First-principles data

bismuth zinc titanate (Bi2ZnTiO6) (I4mm) by HSE06 => computed minimum direct energy gap 3.82 eV, computed band gap in the presence of spin-orbit coupling 2.41 eV, computed SOC-corrected minimum direct gap 3.45 eV
Cs3Rb3Te2Se4 (P-62m) by r2SCAN+rVV10 => 5p orbital population per Cs atom (occupied states) 6.0, VBM-referenced center of mass of the occupied Cs 5p partial DOS -8.50 eV, 4p orbital population per Rb atom (occupied states) 6.0, VBM-referenced center of mass of the occupied Rb 4p partial DOS -10.94 eV, 5s orbital population per Te atom (occupied states) 1.8, VBM-referenced center of mass of the occupied Te 5s partial DOS -10.05 eV
LaMnN3 (C2/m) by r2SCAN => hole mass along the b-axis 1.6 m0, m_h* (17° from c*) 5.0 m0, hole effective mass at 17° from the a axis 37 m0
NaNpMo2O8 (I-4) by r2SCAN+U => 2p orbital population per O atom (occupied states) 4.8, VBM-referenced center of mass of the occupied O 2p partial DOS -4.67 eV
YHfRu2 (P4/mmm) by r2SCAN => ΔH_f -0.54 eV atom⁻¹
Ta4NbW4 (I4/mmm) by r2SCAN => optical dielectric constant (real part, 633 nm) -1.2, imaginary part of the dielectric function at 633 nm 20
PbHgI2 (R3m) by r2SCAN+rVV10 => computed bandgap energy 2.08 eV
V2Mn2Fe2GeSi (P-4m2) by r2SCAN => total magnetic moment per atom 0.00 μ_B/atom
TiVW2 (Immm) by r2SCAN => CIELAB lightness L* 78, CIELAB red-green coordinate a* 1, b* coordinate in CIELAB colour space 2, CIELAB chroma 2
SrNpO2(SeO3)2 (P-1) by HSE06 => computed minimum direct energy gap 3.18 eV
CaAgP3O9 (P-1) by r2SCAN => rigidity modulus 27.0 GPa, Young modulus 71.3 GPa, Poisson coefficient 0.32, density 3.59 g/cm^3, bulk modulus of elasticity 62.1 GPa, Ranganathan–Ostoja-Starzewski anisotropy index 1.3
MnSbSe4 (C2/m) by r2SCAN+rVV10 => total magnetic moment per atom 0.00 μ_B/atom